{"formula": "rhombohedral C2 Ta1 Zr1", "sg": "R-3m, no. 166", "case": "neutral Ta vacancy (V_Ta), 28-atom cell, from the pure elements", "xc": "DFT (r2SCAN)", "energy of formation [eV]": 6.4}
{"formula": "rhombohedral C1 Hf1 N3 Ti3", "sg": "R3m, no. 160", "case": "neutral Ti vacancy (V_Ti) (site 1 of 3), under +4.5% of biaxial strain in the (0001) plane, 32-atom cell, from the pure elements", "xc": "DFT-PBEsol", "energy of formation [eV]": 3.7}